{"compound": "WC", "space_group": "P-6m2", "system": "self-supporting film (orientation (0001), thickness 0.71 nm), 5 atomic layers, both faces W-terminated, with 6.8 H atoms/nm² adsorbed in an ordered layer on the top face, 300 K, current along [11-20]", "method": "PBEsol + non-self-consistent spin-orbit coupling on rescaled r2SCAN geometries", "remark": "not checked against measurements", "ballistic conductance per width G/W at -0.2 eV relative to the Fermi level [G₀/nm]": 5.85, "ballistic conductance per width G/W at -0.1 eV relative to the Fermi level [G₀/nm]": 6.10, "ballistic conductance per width G/W at +0.1 eV relative to the Fermi level [G₀/nm]": 6.00, "ballistic conductance per width G/W at +0.2 eV relative to the Fermi level [G₀/nm]": 6.09}
{"compound": "AuAl2", "space_group": "Fm-3m", "system": "self-supporting film (orientation (110), thickness 1.49 nm), 7 atomic layers, 300 K, current along [001]", "method": "PBEsol on rescaled r2SCAN geometries", "remark": "not checked against measurements", "ballistic conductance per unit width [G₀/nm]": 12.4, "ballistic conductance per unit cross-sectional area [×10¹⁵ S/m²]": 0.645, "ratio of ballistic conductance per cross-sectional area to that of the bulk": 0.869, "bulk-normalized conductivity (CRTA, same τ as bulk)": 0.615}
{"compound": "HfN", "space_group": "Fm-3m", "system": "self-supporting film (orientation (100), thickness 0.9 nm), 4 atomic layers, 300 K, current along [001]", "method": "PBEsol + non-self-consistent spin-orbit coupling on rescaled r2SCAN geometries", "remark": "not checked against measurements", "ballistic conductance per unit width [G₀/nm]": 10.7, "ballistic conductance per unit cross-sectional area [×10¹⁵ S/m²]": 0.925, "ratio of ballistic conductance per cross-sectional area to that of the bulk": 0.881, "bulk-normalized conductivity (CRTA, same τ as bulk)": 0.736}
{"compound": "TaN", "space_group": "Fm-3m", "system": "self-supporting film (orientation (100), thickness 1.76 nm), 8 atomic layers, 300 K, current along [011]", "method": "PBEsol on rescaled r2SCAN geometries", "remark": "not checked against measurements", "ballistic conductance per unit width [G₀/nm]": 27.7, "ballistic conductance per unit cross-sectional area [×10¹⁵ S/m²]": 1.23, "ratio of ballistic conductance per cross-sectional area to that of the bulk": 0.736, "bulk-normalized conductivity (CRTA, same τ as bulk)": 0.576}
{"compound": "Al3Hf", "space_group": "I4/mmm", "system": "self-supporting film (orientation (112), thickness 1.41 nm), D022 structure, 6 atomic layers, 300 K, current along [11-1]", "method": "PBEsol + non-self-consistent spin-orbit coupling on rescaled r2SCAN geometries", "remark": "not checked against measurements", "ballistic conductance per unit width [G₀/nm]": 6.30, "ballistic conductance per unit cross-sectional area [×10¹⁵ S/m²]": 0.347, "ratio of ballistic conductance per cross-sectional area to that of the bulk": 0.723, "bulk-normalized conductivity (CRTA, same τ as bulk)": 0.408}
{"compound": "CoSi", "space_group": "P213", "system": "free-standing 1.77 nm thick (111) film, 28 atomic layers, unlike faces with the top one Co-terminated and cut 0.71 Å above the next Si layer, 300 K, current along [1-21]", "method": "PBEsol on rescaled r2SCAN geometries", "remark": "not checked against measurements; functionals differ widely on its moments", "ballistic conductance per width G/W at -0.2 eV relative to the Fermi level [G₀/nm]": 4.62, "ballistic conductance per width G/W at -0.1 eV relative to the Fermi level [G₀/nm]": 3.69, "ballistic conductance per width G/W at +0.1 eV relative to the Fermi level [G₀/nm]": 3.04, "ballistic conductance per width G/W at +0.2 eV relative to the Fermi level [G₀/nm]": 3.29}
{"compound": "CuAl2", "space_group": "I4/mcm", "system": "self-supporting film (orientation (100), thickness 1.1 nm), 11 atomic layers, both faces Al-terminated and cut 1.09 Å above the next Al layer, with 3.5 N atoms/nm² adsorbed in an ordered layer on the top face, 300 K, current along [001]", "method": "PBEsol on rescaled r2SCAN geometries", "remark": "not checked against measurements; partly reconstructed from the ideal cut", "ballistic conductance per unit width [G₀/nm]": 9.23, "ballistic conductance per unit cross-sectional area [×10¹⁵ S/m²]": 0.649, "ratio of ballistic conductance per cross-sectional area to that of the bulk": 0.568, "bulk-normalized conductivity (CRTA, same τ as bulk)": 0.299, "fraction of the adsorbate-free film's ballistic conductance along the same lattice direction": 0.641}
{"compound": "PdSi", "space_group": "Pnma", "system": "self-supporting film (orientation (001), thickness 1.84 nm), 24 atomic layers, both faces Si-terminated and cut 0.73 Å above the next Pd layer, 300 K, current along [100]", "method": "r2SCAN", "remark": "not checked against measurements", "ballistic conductance per width G/W at -0.2 eV relative to the Fermi level [G₀/nm]": 9.67, "ballistic conductance per width G/W at -0.1 eV relative to the Fermi level [G₀/nm]": 9.23, "ballistic conductance per width G/W at +0.1 eV relative to the Fermi level [G₀/nm]": 11.7, "ballistic conductance per width G/W at +0.2 eV relative to the Fermi level [G₀/nm]": 13.0}
{"compound": "TaC", "space_group": "Fm-3m", "system": "self-supporting film (orientation (100), thickness 0.45 nm), 2 atomic layers, 300 K, current along [001]", "method": "PBEsol on rescaled r2SCAN geometries", "remark": "not checked against measurements", "ballistic conductance per width G/W at -0.2 eV relative to the Fermi level [G₀/nm]": 5.29, "ballistic conductance per width G/W at -0.1 eV relative to the Fermi level [G₀/nm]": 5.39, "ballistic conductance per width G/W at +0.1 eV relative to the Fermi level [G₀/nm]": 6.05, "ballistic conductance per width G/W at +0.2 eV relative to the Fermi level [G₀/nm]": 6.07}
{"compound": "TiSi2", "space_group": "Fddd", "system": "free-standing 2.98 nm thick (001) film, with a the shortest axis and c the longest, 14 atomic layers, with 5.1 H atoms/nm² adsorbed in an ordered layer on the top face, 300 K, current along [1-10]", "method": "r2SCAN", "remark": "not checked against measurements", "ballistic conductance per unit width [G₀/nm]": 17.5, "ballistic conductance per unit cross-sectional area [×10¹⁵ S/m²]": 0.454, "ratio of ballistic conductance per cross-sectional area to that of the bulk": 0.731, "bulk-normalized conductivity (CRTA, same τ as bulk)": 0.541, "fraction of the adsorbate-free film's ballistic conductance along the same lattice direction": 0.969}
{"compound": "Ta2Si", "space_group": "I4/mcm", "system": "self-supporting film (orientation (100), thickness 0.72 nm), 7 atomic layers, both faces Si-terminated, 300 K, current along [001]", "method": "RPBE on rescaled r2SCAN geometries", "remark": "not checked against measurements", "ballistic conductance per width G/W at -0.2 eV relative to the Fermi level [G₀/nm]": 6.87, "ballistic conductance per width G/W at -0.1 eV relative to the Fermi level [G₀/nm]": 8.14, "ballistic conductance per width G/W at +0.1 eV relative to the Fermi level [G₀/nm]": 6.17, "ballistic conductance per width G/W at +0.2 eV relative to the Fermi level [G₀/nm]": 5.12}
{"compound": "Mo2N", "space_group": "I41/amd", "system": "self-supporting film (orientation (101), thickness 0.75 nm), 12 atomic layers, both faces Mo-terminated and cut 0.94 Å above the next Mo/N layer, 300 K, current along [010]", "method": "PBEsol + non-self-consistent spin-orbit coupling on rescaled r2SCAN geometries", "remark": "not checked against measurements", "ballistic conductance per width G/W at +0.2 eV relative to the Fermi level [G₀/nm]": 3.26}